Calculated properties

formula & space group & theory & mean atomic volume [A^3/atom] \\
\hline
Y$_{3}$Zn & P4/mmm & DFT (r2SCAN) & 28.3 \\